Computed values

Crystal, System, Theory, Remark, Result
Ca-doped polar orthorhombic HfO2 (Pca2₁) with Ca on 3.12% of cation sites and charge-compensating vacancies on 1.56% of O sites, "coherent with the (001) plane of the polar phase at -3% biaxial strain, in its own most stable orientation, one SQS supercell (Hf31CaO63)", DFT-PBEsol, not checked against measurements, ΔE relative to the polar Pca2_1 film -60.8 meV per formula unit
α-cristobalite SiO2(101) slab terminated by 4.9 single Si–OH groups per nm² of surface, "etch step (*O)3SiH + HF(g) → (*O)2SiHF + *OH (HF breaking the Si-O back bond), 1.63 nm² supercell", HSE06-D3(BJ)//r2SCAN+rVV10 with a CCSD(T) cluster correction, not checked against measurements, energy of adsorption before reaction (negative = favourable) -0.63 eV; energy change on forming the product from the separated reactants 0.09 eV
"amorphous mixed oxide of indium, gallium and zinc in the atomic proportions 4:2:3", "In atom (bonded to 6 O and 1 H; to 6 O without the defect; 2.35 Å from the defect) at an O vacancy holding two H (charge 0; as two H on metals; the missing O was bonded to 3 In; nearest metals In at 2.0 Å, In at 2.2 Å, In at 2.3 Å, Ga at 3.0 Å and Zn at 3.1 Å)", HSE06 on r2SCAN geometries, "such values missed their lab check, which had only other elements; a learned potential made the glass", nuclear quadrupole interaction constant C_Q(¹¹⁵In) -271 MHz
the gas-phase dissociation Si(OH)(OtBu)3 → Si(OH)(OtBu)2 + OtBu, -, ωB97M-V//ωB97X-D3(BJ), not checked against measurements, bond dissociation energy D_0 5.53 eV